We ran transition-state theory on optB88-vdW//r²SCAN+rVV10 on RuO4 adsorbed on a full inhibitor layer of 2,2,6,6-tetramethyl-3,5-heptanedione (enol) (bound by Hthd + OH* → C11H19O2* + H2O; 1.4 per nm²), less one molecule per cell, on non-crystalline SiO2 with 4.1 surface OH groups per square nanometer (lateral cell area 1.45 nm², under 10 Pa of gas) (remark: not checked against measurements; one patch of a glass that a learned potential made; the slab has a lower form; with estimated vibrations) and found that its log₁₀ of the equilibrium fractional surface coverage of the undissociated molecule at 250 °C, reactions excluded is -6.0.